Relaxed structures from a DFT study of F on C's site next to Sc on Si's site in SiC (P63mc)

They can include metastable forms and reference structures, such as a clean host or a free molecule. Learned potentials proposed many of the starting structures, and made any amorphous part.

A periodic cell (C199FScSi199), relaxed in HSE06:
400
Lattice="15.3642 0 0 -7.6821 13.3058 0 0 0 20.1129" pbc="T T T"
Si 6.143 5.324 -0.001
Si -1.538 7.985 -0.002
Si 1.535 7.984 -0.002
Si -0.001 10.645 -0.002
C 12.26 0.01 1.841
C 1.549 2.677 1.847
C 13.804 2.683 1.841
C 6.138 10.626 1.847
C 3.082 0.007 1.859
C 6.141 0.003 1.884
C 9.204 0.005 1.873
C 15.354 0.006 1.878
C 4.606 2.664 1.883
C 7.676 2.665 1.884
C 10.744 2.668 1.874
C 0.001 5.327 1.876
C 3.071 5.325 1.886
C 6.142 5.325 1.886
C 9.212 5.326 1.884
C 12.28 5.332 1.873
C -1.539 7.986 1.884
C 1.535 7.984 1.884
C 4.606 7.984 1.886
C 7.678 7.985 1.883
C 10.75 7.987 1.884
C -3.076 10.646 1.885
C -0.003 10.646 1.884
C 3.069 10.642 1.876
C 9.217 10.633 1.859
Si -0.009 1.838 2.419
Si -6.115 12.401 2.442
Si 6.086 12.395 2.419
Si 3.069 1.778 2.5
Si 6.142 1.776 2.514
Si 9.211 1.777 2.51
Si 12.279 1.781 2.491
Si 1.535 4.44 2.511
Si 4.606 4.437 2.515
Si 7.678 4.438 2.514
Si 10.749 4.44 2.51
Si -1.546 4.455 2.492
Si -3.078 7.102 2.511
Si -0.002 7.099 2.513
Si 3.071 7.098 2.517
Si 6.143 7.098 2.515
Si 9.215 7.099 2.514
Si -4.61 9.757 2.511
Si -1.538 9.759 2.514
Si 1.533 9.758 2.513
Si 4.605 9.757 2.511
Si 7.677 9.759 2.5
Si -3.073 12.42 2.511
Si -0.007 12.42 2.511
Si 3.051 12.417 2.492
C -0.017 1.838 4.279
C -6.138 12.415 4.326
C 6.083 12.402 4.279
C 3.063 1.772 4.398
C 6.138 1.775 4.406
C 9.211 1.776 4.401
C 12.281 1.78 4.381
C 1.532 4.425 4.412
C 4.605 4.434 4.408
C 7.678 4.438 4.406
C 10.749 4.441 4.401
C -1.546 4.463 4.371
C -3.079 7.108 4.402
C 0 7.099 4.403
C 3.074 7.096 4.41
C 6.145 7.1 4.408
C 9.214 7.103 4.406
C -4.618 9.768 4.407
C -1.539 9.759 4.405
C 1.535 9.756 4.403
C 4.617 9.767 4.412
C 7.679 9.767 4.398
C -3.086 12.421 4.407
C -0.013 12.419 4.402
C 3.044 12.413 4.371
Si 15.326 0.022 4.491
Si 3.058 0.004 5.02
Si 6.138 0.001 5.029
Si 9.205 0.001 5.025
Si 1.52 2.639 5.02
Si -1.556 2.698 4.995
Si 4.602 2.66 5.028
Si 7.677 2.663 5.028
Si 10.748 2.665 5.025
Si -3.08 5.334 5.025
Si -0.005 5.324 5.025
Si 3.068 5.318 5.031
Si 6.143 5.324 5.028
Si 9.214 5.326 5.028
Si -4.614 7.99 5.029
Si -1.537 7.984 5.027
Si 1.536 7.984 5.029
Si 4.611 7.99 5.031
Si 7.68 7.99 5.028
Si -3.074 10.646 5.029
Si -0.001 10.645 5.027
Si 3.069 10.648 5.025
Si 6.157 10.67 5.02
Si 9.207 10.655 5.02
Si 4.568 13.304 4.995
F 15.209 0.091 6.113
C -1.541 2.795 6.845
C 4.49 13.243 6.845
C 9.193 0.002 6.911
C 1.486 2.57 6.928
C 4.597 2.651 6.916
C 7.673 2.663 6.913
C 10.749 2.665 6.909
C 0.014 5.334 6.912
C 3.065 5.306 6.917
C 6.143 5.324 6.914
C 9.213 5.329 6.913
C 12.277 5.343 6.911
C -4.609 7.991 6.914
C -1.531 7.981 6.912
C 1.541 7.981 6.914
C 4.62 7.999 6.917
C 7.685 7.999 6.916
C -3.057 10.636 6.916
C 0.005 10.641 6.912
C 3.07 10.627 6.912
C -6.121 10.653 6.918
C 6.199 10.733 6.928
C -4.604 13.28 6.918
C -1.543 13.302 6.914
Sc 13.979 0.799 7.525
Si 4.612 0.879 7.549
Si 7.674 0.887 7.542
Si 10.748 0.879 7.528
Si 3.05 3.515 7.549
Si 6.139 3.548 7.543
Si 9.216 3.55 7.54
Si -0.019 3.559 7.54
Si 12.296 3.558 7.528
Si -1.536 6.206 7.54
Si 1.537 6.212 7.544
Si 4.61 6.209 7.545
Si 7.679 6.216 7.543
Si 10.751 6.217 7.542
Si -3.064 8.864 7.545
Si 0.005 8.868 7.542
Si 3.071 8.869 7.544
Si 6.163 8.907 7.549
Si 9.227 8.873 7.549
Si -1.526 11.528 7.545
Si 1.54 11.533 7.54
Si 4.591 11.543 7.54
Si -4.58 11.515 7.557
Si 1.597 0.793 7.707
Si 7.794 11.527 7.707
C 4.618 0.88 9.443
C 7.687 0.886 9.435
C 10.767 0.881 9.432
C 0.004 3.541 9.442
C 3.072 3.543 9.439
C 6.145 3.546 9.435
C 9.221 3.547 9.432
C 12.303 3.541 9.432
C -1.532 6.205 9.434
C 1.539 6.207 9.436
C 4.611 6.209 9.435
C 7.683 6.211 9.435
C 10.759 6.206 9.435
C -3.066 8.866 9.437
C 0.005 8.868 9.435
C 3.076 8.87 9.436
C 6.15 8.874 9.439
C 9.229 8.867 9.443
C -1.529 11.528 9.437
C 1.542 11.53 9.434
C 4.618 11.532 9.442
C -4.599 11.526 9.453
C 1.578 0.885 9.554
C 13.856 0.871 9.626
C 7.705 11.497 9.554
Si 10.764 2.656 10.048
Si 9.23 0 10.054
Si 12.306 0 10.089
Si -1.529 2.649 10.089
Si 1.542 2.672 10.091
Si 4.611 2.657 10.06
Si 7.686 2.66 10.054
Si -3.067 5.313 10.054
Si 0.002 5.317 10.059
Si 3.074 5.321 10.056
Si 6.147 5.321 10.056
Si 9.222 5.32 10.054
Si -4.6 7.976 10.06
Si -1.529 7.978 10.057
Si 1.54 7.981 10.057
Si 4.611 7.984 10.056
Si 7.687 7.984 10.06
Si -6.118 10.623 10.11
Si -3.059 10.637 10.066
Si 0.009 10.642 10.057
Si 3.079 10.646 10.059
Si 6.14 10.635 10.091
Si -4.576 13.292 10.11
Si -1.525 13.302 10.06
Si -7.668 13.298 10.151
C 4.611 2.658 11.946
C 7.685 2.66 11.941
C 10.759 2.659 11.939
C -3.069 5.321 11.943
C 0.003 5.323 11.948
C 3.075 5.32 11.943
C 6.148 5.321 11.942
C 9.221 5.321 11.941
C -4.603 7.98 11.947
C -1.531 7.98 11.943
C 1.54 7.982 11.943
C 4.612 7.983 11.943
C 7.686 7.983 11.946
C 0.005 10.642 11.943
C 3.074 10.642 11.948
C -1.53 13.302 11.947
C 1.54 13.303 11.943
C -1.532 2.675 11.977
C 1.539 2.666 11.97
C -6.126 10.635 11.982
C -3.063 10.639 11.952
C 6.142 10.641 11.97
C -7.66 13.293 12.019
C -4.591 13.294 11.982
C 4.599 13.295 11.977
Si 0.001 1.776 12.598
Si 3.078 1.772 12.585
Si 6.15 1.772 12.571
Si 9.223 1.772 12.567
Si 12.294 1.773 12.579
Si -1.534 4.44 12.585
Si 1.538 4.439 12.582
Si 4.612 4.434 12.571
Si 7.685 4.434 12.569
Si 10.759 4.433 12.567
Si -3.068 7.092 12.571
Si 0.004 7.095 12.572
Si 3.076 7.095 12.57
Si 6.148 7.095 12.571
Si 9.223 7.094 12.571
Si -4.594 9.748 12.59
Si -1.528 9.753 12.574
Si 1.54 9.755 12.572
Si 4.607 9.754 12.582
Si 7.686 9.755 12.585
Si -6.129 12.409 12.613
Si -3.057 12.41 12.59
Si 0.007 12.417 12.571
Si 3.07 12.414 12.585
Si 6.145 12.417 12.598
C 0.002 1.777 14.484
C 3.076 1.773 14.474
C 6.148 1.772 14.463
C 9.219 1.773 14.461
C 12.291 1.774 14.471
C -1.535 4.442 14.474
C 1.538 4.439 14.471
C 4.611 4.435 14.463
C 7.683 4.435 14.461
C 10.757 4.436 14.461
C -3.069 7.096 14.463
C 0.003 7.097 14.464
C 3.074 7.096 14.462
C 6.147 7.096 14.463
C 9.221 7.096 14.463
C -4.6 9.753 14.477
C -1.532 9.755 14.466
C 1.537 9.755 14.464
C 4.607 9.754 14.471
C 7.685 9.756 14.474
C -6.135 12.413 14.493
C -3.064 12.414 14.477
C 0.002 12.416 14.463
C 3.068 12.414 14.474
C 6.145 12.416 14.484
Si 9.217 -0.001 15.084
Si 12.288 -0.001 15.088
Si -1.537 2.665 15.088
Si 1.539 2.664 15.09
Si 4.613 2.661 15.084
Si 7.684 2.661 15.081
Si 10.754 2.662 15.08
Si -3.072 5.324 15.084
Si 0.001 5.326 15.088
Si 3.075 5.324 15.084
Si 6.147 5.322 15.082
Si 9.22 5.321 15.081
Si -4.605 7.979 15.087
Si -1.534 7.982 15.085
Si 1.538 7.983 15.083
Si 4.609 7.981 15.084
Si 7.684 7.98 15.084
Si -6.14 10.638 15.095
Si -3.065 10.64 15.092
Si 0.003 10.643 15.085
Si 3.071 10.642 15.088
Si 6.145 10.641 15.09
Si -7.679 13.304 15.092
Si -4.601 13.304 15.095
Si -1.531 13.304 15.087
C 0 0 16.974
C 3.077 0.001 16.977
C 6.148 0 16.971
C 9.214 0.001 16.969
C 12.287 0.001 16.971
C -1.539 2.664 16.971
C 1.539 2.664 16.973
C 4.612 2.663 16.968
C 7.681 2.662 16.968
C 10.75 2.664 16.964
C -3.075 5.326 16.969
C 0.001 5.326 16.971
C 3.075 5.325 16.969
C 6.145 5.323 16.969
C 9.217 5.323 16.968
C -4.608 7.982 16.971
C -1.536 7.984 16.971
C 1.537 7.984 16.97
C 4.608 7.981 16.969
C 7.682 7.98 16.968
C -6.144 10.641 16.977
C -3.07 10.643 16.975
C 0 10.644 16.971
C 3.07 10.643 16.971
C 6.145 10.641 16.973
Si 1.537 0.888 17.594
Si 4.614 0.89 17.596
Si 7.681 0.889 17.597
Si 10.748 0.891 17.59
Si 13.825 0.889 17.591
Si 6.147 3.55 17.597
Si -0.001 3.552 17.592
Si 3.077 3.552 17.593
Si 9.215 3.55 17.595
Si 12.285 3.552 17.59
Si -1.538 6.211 17.597
Si 1.538 6.211 17.597
Si 4.61 6.209 17.599
Si 7.681 6.208 17.597
Si 10.752 6.21 17.597
Si -3.072 8.869 17.6
Si 0 8.871 17.598
Si 3.072 8.869 17.597
Si 6.145 8.865 17.593
Si 9.218 8.865 17.596
Si -4.606 11.53 17.597
Si -1.535 11.532 17.6
Si 1.535 11.532 17.597
Si 4.606 11.531 17.592
Si 7.682 11.53 17.594
C 1.536 0.89 19.484
C 4.612 0.892 19.484
C 7.676 0.891 19.487
C 10.742 0.894 19.476
C 13.822 0.891 19.48
C -0.002 3.553 19.48
C 3.079 3.555 19.48
C 6.144 3.551 19.489
C 9.211 3.552 19.486
C 12.279 3.556 19.476
C -1.539 6.211 19.489
C 1.537 6.211 19.488
C 4.608 6.21 19.491
C 7.679 6.209 19.489
C 10.749 6.213 19.487
C -3.075 8.871 19.492
C -0.001 8.871 19.491
C 3.072 8.869 19.488
C 6.143 8.862 19.48
C 9.216 8.865 19.484
C -4.609 11.532 19.486
C -1.538 11.533 19.492
C 1.534 11.533 19.489
C 4.604 11.531 19.48
C 7.68 11.531 19.484
Si 3.079 0.005 20.092
Si 6.144 0.002 20.11
Si 9.211 0.004 20.104
Si 12.275 0.006 20.081
Si 15.36 0.003 20.089
Si 1.543 2.672 20.085
Si 4.61 2.665 20.108
Si 7.678 2.664 20.11
Si 10.746 2.666 20.102
Si 13.814 2.673 20.081
Si 0 5.326 20.105
Si 3.072 5.325 20.111
Si 9.214 5.325 20.11
Si 12.284 5.328 20.104
Si 4.607 7.983 20.111
Si 7.679 7.981 20.108
Si 10.752 7.984 20.11
Si -3.073 10.645 20.11
Si 3.07 10.643 20.105
Si 6.14 10.634 20.085
Si 9.218 10.638 20.092

A periodic cell (C199FScSi199, charge +2), relaxed in DD-r2SCAN (15.1% exact exchange):
400
Lattice="15.3472 0 0 -7.6736 13.2911 0 0 0 20.0951" pbc="T T T"
Si 9.207 5.317 -0.002
Si 7.673 7.975 -0.002
Si 6.138 10.632 -0.002
C 0 -0.001 1.883
C 3.07 -0.001 1.881
C 6.138 0 1.883
C 9.207 0 1.882
C 12.277 0 1.885
C -1.536 2.658 1.883
C 1.535 2.658 1.883
C 4.605 2.659 1.882
C 7.673 2.659 1.883
C 10.742 2.658 1.885
C -3.071 5.318 1.883
C -0.001 5.319 1.883
C 3.072 5.318 1.881
C 6.139 5.317 1.884
C 9.207 5.317 1.884
C -4.606 7.975 1.882
C -1.536 7.977 1.88
C 1.536 7.977 1.881
C 4.604 7.975 1.884
C 7.673 7.975 1.884
C -6.14 10.632 1.882
C -3.07 10.633 1.883
C -0.001 10.634 1.883
C 3.069 10.633 1.882
C 6.138 10.632 1.884
Si -0.003 1.769 2.495
Si 3.075 1.769 2.495
Si 6.14 1.771 2.507
Si 9.205 1.771 2.506
Si 12.274 1.771 2.503
Si -1.539 4.431 2.495
Si 1.539 4.434 2.491
Si 4.607 4.431 2.506
Si 7.673 4.431 2.509
Si 10.739 4.431 2.507
Si -3.072 7.093 2.503
Si -0.001 7.098 2.494
Si 3.071 7.092 2.506
Si 6.139 7.09 2.509
Si 9.207 7.089 2.509
Si -4.605 9.747 2.507
Si -1.536 9.75 2.506
Si 1.534 9.75 2.506
Si 4.604 9.747 2.509
Si 7.673 9.746 2.509
Si -6.137 12.402 2.503
Si -3.068 12.404 2.507
Si -0.001 12.405 2.508
Si 3.066 12.404 2.506
Si 6.137 12.402 2.506
C -0.002 1.771 4.401
C 3.079 1.767 4.395
C 6.139 1.771 4.4
C 9.204 1.77 4.396
C 12.272 1.77 4.408
C -1.537 4.431 4.401
C 1.537 4.434 4.391
C 4.604 4.431 4.402
C 7.673 4.43 4.402
C 10.741 4.431 4.399
C -3.07 7.093 4.395
C -0.001 7.104 4.391
C 3.069 7.09 4.402
C 6.138 7.089 4.402
C 9.207 7.089 4.401
C -4.604 9.748 4.399
C -1.536 9.75 4.4
C 1.533 9.749 4.399
C 4.603 9.747 4.402
C 7.673 9.747 4.401
C -6.136 12.403 4.395
C -3.069 12.405 4.401
C -0.002 12.405 4.401
C 3.065 12.404 4.396
C 6.138 12.404 4.399
Si 6.139 -0.001 5.019
Si 9.205 -0.001 5.019
Si 1.552 2.651 4.956
Si 4.613 2.659 5.014
Si 7.673 2.658 5.018
Si 10.729 2.659 5.015
Si 13.799 2.652 4.982
Si 0.001 5.343 4.956
Si 3.078 5.322 5.012
Si 6.142 5.319 5.019
Si 9.205 5.318 5.021
Si 12.267 5.327 5.009
Si -1.542 7.983 5.014
Si 1.539 7.984 5.013
Si 4.607 7.977 5.019
Si 7.673 7.975 5.02
Si 10.739 7.977 5.017
Si -3.071 10.633 5.017
Si -0.001 10.635 5.019
Si 3.068 10.634 5.018
Si 6.138 10.63 5.021
Si 9.208 10.629 5.016
Si -4.602 13.282 5.013
Si 4.597 13.279 5.014
Si 7.677 13.277 5.008
C 3.068 0.003 6.906
C 6.137 0 6.906
C 9.205 -0.001 6.905
C 1.547 2.657 6.897
C 4.602 2.657 6.905
C 7.668 2.656 6.903
C 10.729 2.653 6.891
C -3.074 5.331 6.891
C 0.003 5.338 6.887
C 3.07 5.318 6.911
C 6.138 5.316 6.907
C 9.207 5.316 6.908
C -4.606 7.978 6.903
C -1.535 7.976 6.905
C 1.532 7.977 6.903
C 4.603 7.975 6.907
C 7.673 7.975 6.907
C -6.137 10.63 6.903
C -3.07 10.634 6.905
C -0.002 10.633 6.906
C 3.064 10.631 6.903
C 6.137 10.633 6.908
C -7.663 13.28 6.891
C 4.591 13.282 6.89
C 13.806 2.655 6.977
Si 0.009 3.559 7.121
Si 13.808 0.807 7.535
Si 1.53 0.868 7.512
Si 4.608 0.882 7.53
Si 7.673 0.885 7.535
Si 10.737 0.883 7.534
Si 6.144 3.546 7.53
Si 9.197 3.543 7.538
Si 3.09 3.553 7.519
Si 12.209 3.58 7.537
Si -1.555 6.213 7.517
Si 1.554 6.221 7.521
Si 4.614 6.209 7.535
Si 7.674 6.205 7.536
Si 10.732 6.214 7.537
Si -3.076 8.864 7.531
Si -0.002 8.868 7.532
Si 3.072 8.866 7.532
Si 6.14 8.86 7.536
Si 9.207 8.859 7.534
Si -4.606 11.513 7.529
Si -1.536 11.519 7.534
Si 1.533 11.519 7.535
Si 4.596 11.51 7.538
Si 7.677 11.503 7.537
C 13.806 0.692 9.363
C 1.509 0.897 9.415
C 4.604 0.884 9.427
C 7.669 0.885 9.426
C 10.739 0.884 9.423
C 6.14 3.549 9.422
C 9.174 3.543 9.427
C 3.089 3.552 9.421
C 12.117 3.63 9.368
C -1.535 6.189 9.418
C 1.555 6.229 9.42
C 4.605 6.202 9.426
C 7.67 6.204 9.425
C 10.727 6.232 9.426
C -3.075 8.862 9.423
C -0.002 8.862 9.426
C 3.073 8.861 9.423
C 6.139 8.855 9.425
C 9.207 8.859 9.425
C -4.608 11.514 9.422
C -1.537 11.518 9.426
C 1.53 11.517 9.426
C 4.584 11.489 9.427
C 7.692 11.486 9.427
F 0.2 3.86 9.456
Sc -1.456 2.693 9.916
Si 10.711 2.662 10.047
Si 9.201 5.316 10.049
Si 7.673 7.974 10.05
Si 6.133 10.624 10.049
Si 1.533 13.29 10.049
Si 4.589 13.258 10.046
Si 4.658 2.648 10.058
Si 7.668 2.654 10.053
Si 3.089 5.336 10.066
Si 6.145 5.321 10.052
Si 12.23 5.324 10.056
Si 0.024 5.58 10.132
Si -1.545 8.003 10.055
Si 1.549 8.019 10.055
Si 4.608 7.979 10.051
Si 10.731 7.984 10.054
Si -3.065 10.633 10.052
Si -0.001 10.64 10.051
Si 3.062 10.628 10.052
Si 9.209 10.614 10.055
Si 7.648 13.236 10.059
Si -4.575 13.258 10.06
Si -1.526 13.284 10.052
Si 1.86 2.489 10.183
C 9.208 0 11.932
C 1.532 2.659 11.944
C 4.608 2.656 11.936
C 7.672 2.657 11.934
C 10.741 2.658 11.931
C -3.072 5.32 11.934
C 0.002 5.315 11.932
C 3.074 5.319 11.934
C 6.14 5.316 11.932
C 9.208 5.317 11.931
C -4.605 7.977 11.934
C -1.537 7.975 11.933
C 1.535 7.978 11.934
C 4.605 7.975 11.932
C 7.674 7.974 11.932
C -6.136 10.629 11.935
C -3.07 10.631 11.932
C -0.001 10.633 11.933
C 3.067 10.632 11.934
C 6.139 10.631 11.931
C -4.604 13.288 11.935
C -1.535 13.29 11.934
C 4.603 13.288 11.931
C 7.675 13.284 11.935
C -1.527 2.661 12.043
Si -0.026 1.755 12.59
Si 3.104 1.751 12.599
Si 6.151 1.767 12.572
Si 9.211 1.771 12.565
Si 12.28 1.773 12.57
Si -1.555 4.419 12.585
Si 1.551 4.446 12.576
Si 4.616 4.433 12.571
Si 7.677 4.429 12.565
Si 10.738 4.427 12.565
Si -3.077 7.089 12.569
Si -0.001 7.116 12.585
Si 3.075 7.099 12.57
Si 6.141 7.09 12.565
Si 9.207 7.088 12.564
Si -4.605 9.745 12.569
Si 4.604 9.749 12.565
Si 7.672 9.744 12.565
Si -1.535 9.752 12.568
Si 1.536 9.756 12.57
Si -6.143 12.394 12.571
Si -3.061 12.397 12.57
Si 0.003 12.405 12.566
Si 3.069 12.406 12.565
Si 6.131 12.4 12.567
C 1.533 4.429 14.45
C 0.013 1.764 14.469
C 3.072 1.771 14.463
C 6.139 1.771 14.455
C 9.207 1.771 14.452
C 12.268 1.766 14.463
C -1.534 4.445 14.467
C 4.604 4.43 14.453
C 7.674 4.43 14.451
C 10.744 4.43 14.453
C -3.071 7.091 14.453
C 0.001 7.09 14.457
C 3.069 7.089 14.452
C 6.139 7.088 14.451
C 9.208 7.088 14.452
C -4.604 9.747 14.454
C -1.535 9.747 14.452
C 1.534 9.747 14.454
C 4.604 9.747 14.451
C 7.673 9.746 14.452
C -6.137 12.402 14.454
C -3.069 12.404 14.453
C 0 12.405 14.452
C 3.068 12.404 14.453
C 6.139 12.405 14.454
Si 9.209 0 15.075
Si 12.274 -0.001 15.079
Si 1.534 2.656 15.086
Si 4.612 2.66 15.082
Si 7.676 2.659 15.076
Si 10.741 2.656 15.079
Si 13.809 2.657 15.07
Si -3.073 5.32 15.081
Si -0.003 5.319 15.084
Si 3.072 5.318 15.078
Si 6.143 5.318 15.076
Si 9.209 5.316 15.075
Si -1.54 7.977 15.079
Si 1.538 7.979 15.079
Si 4.607 7.977 15.075
Si 7.674 7.974 15.075
Si 10.741 7.975 15.076
Si -3.07 10.631 15.077
Si 0 10.634 15.077
Si 3.07 10.634 15.076
Si 6.139 10.633 15.075
Si 9.208 10.629 15.077
Si -4.604 13.282 15.082
Si -1.533 13.29 15.078
Si 7.675 13.285 15.083
C 3.069 0 16.959
C 6.139 0 16.957
C 9.208 0 16.957
C -1.535 2.658 16.956
C 1.537 2.66 16.961
C 4.605 2.659 16.959
C 7.674 2.659 16.957
C 10.741 2.659 16.96
C -3.072 5.318 16.961
C 0.002 5.318 16.961
C 3.069 5.316 16.957
C 6.139 5.317 16.956
C 9.208 5.316 16.957
C -4.605 7.974 16.957
C -1.535 7.975 16.958
C 1.535 7.975 16.958
C 4.604 7.975 16.956
C 7.673 7.974 16.956
C -6.14 10.632 16.958
C -3.069 10.633 16.957
C 0 10.633 16.957
C 3.07 10.633 16.957
C 6.138 10.632 16.957
C 4.604 13.289 16.96
C 7.674 13.288 16.962
Si 1.534 0.885 17.587
Si 4.606 0.885 17.586
Si 7.674 0.886 17.585
Si 10.743 0.886 17.586
Si 13.811 0.886 17.585
Si -0.002 3.544 17.585
Si 3.071 3.545 17.587
Si 6.141 3.545 17.586
Si 9.208 3.545 17.587
Si 12.276 3.544 17.584
Si -1.536 6.203 17.586
Si 1.536 6.204 17.587
Si 4.606 6.204 17.584
Si 7.674 6.203 17.585
Si 10.741 6.203 17.587
Si -3.071 8.861 17.585
Si 0 8.862 17.585
Si 3.071 8.862 17.585
Si 6.139 8.861 17.585
Si 9.207 8.86 17.585
Si -4.605 11.517 17.586
Si -1.535 11.519 17.586
Si 1.535 11.519 17.585
Si 4.604 11.518 17.587
Si 7.673 11.516 17.587
C 1.535 0.886 19.475
C 4.604 0.887 19.474
C 7.673 0.887 19.474
C 10.742 0.886 19.475
C 13.812 0.886 19.475
C 0 3.545 19.475
C 3.07 3.545 19.476
C 6.139 3.545 19.474
C 9.208 3.545 19.476
C 12.277 3.544 19.475
C -1.535 6.203 19.474
C 1.535 6.203 19.475
C 4.605 6.203 19.474
C 7.673 6.203 19.474
C 10.742 6.203 19.476
C -3.071 8.861 19.474
C 0 8.861 19.474
C 3.07 8.861 19.474
C 6.139 8.861 19.474
C 9.207 8.86 19.474
C -4.605 11.518 19.474
C -1.535 11.519 19.474
C 1.534 11.519 19.474
C 4.604 11.519 19.476
C 7.673 11.518 19.476
Si 3.07 -0.001 20.09
Si 6.139 0 20.093
Si 9.207 0 20.092
Si 12.276 0 20.092
Si 1.535 2.658 20.089
Si 4.606 2.659 20.091
Si 7.673 2.658 20.093
Si 10.742 2.658 20.092
Si 13.81 2.658 20.088
Si -0.001 5.318 20.088
Si 3.072 5.318 20.09
Si 6.14 5.317 20.093
Si 12.276 5.317 20.09
Si -4.606 7.975 20.092
Si -1.536 7.977 20.09
Si 1.536 7.977 20.09
Si 4.605 7.976 20.093
Si -3.07 10.633 20.092
Si 0 10.634 20.092
Si 3.069 10.633 20.093
Si 9.208 10.631 20.093
Si 7.673 13.29 20.091
